According to a learned potential, on a structure that the potential relaxed and DFT didn't, Au6AlSi [P-3, no. 147] has a MLIP-relaxed volume (no DFT relaxation) of 16.74 Å3/atom, a formation energy from a machine-learning potential on its own relaxed structure without DFT relaxation of -0.066 eV per atom and a MLIP energy above competing phases (MLIP-relaxed structure, no DFT relaxation) of 61 meV per atom. At the r²SCAN level, TiCu3Au2 [I4/mmm, no. 139] shows a density of 11.91 g/cm³, an energy relative to the most stable decomposition products of 103 meV per atom, a cohesive energy (E_coh) of 4.01 eV per atom and a density of states at the Fermi level of 0.42 per eV per atom. At the r2SCAN+rVV10 level, BiSbF [C2/m] shows a volume per atom of 24.8 Å3/atom. At the r2SCAN+rVV10 level, PtIrBr7 [P21/c, no. 14] shows a formation energy from the elements of -0.35 eV per atom. According to r²SCAN, Hf6CrMn3Ga2N2 [R-3m, no. 166] has a magnetic moment of 0.00 μB/atom. At the r²SCAN level, ZnGaN2 [P-3m1, no. 164] shows a magnetic moment of 0.00 μB/atom. At the r2SCAN+rVV10 level, Nb2SiO7 [P21, no. 4] shows a volume per atom of 12.4 Å3/atom. According to HSE06, Fe2Ti2O7 [Cm, no. 8] has a formation energy from the elements of -2.44 eV per atom. At the r2SCAN+U+rVV10 level, LiV2OF7 [C2/m, no. 12] shows a formation energy from the elements of -2.88 eV per atom. At the r2SCAN+rVV10 level, BiGeRuO7 [Cmc21, no. 36] shows a calculated min. direct gap of 0.55 eV. According to r²SCAN, HfMn3Co3Ni(01-12) [R-3m, no. 166] has a specific surface energy of 2.55 J/m2. At the r2SCAN+rVV10 level, Pb2TiVO6 [I4mm] shows a magnetic moment of 0.00 μB/atom. According to r²SCAN, Sc3O5 [P-1, no. 2] has a magnetic moment of 0.00 μB/atom. According to r2SCAN+rVV10, VSbP [Pmma, no. 51] (remark: the magnetic order is undecided) has a magnetic moment of 0.18 μB/atom. At the r²SCAN level, WMnB(001) [Fmmm, no. 69] shows a specific surface energy of 2.85 J/m2. At the r²SCAN level, alpha-aluminum hydride shows a magnetic moment of 0.00 μB/atom.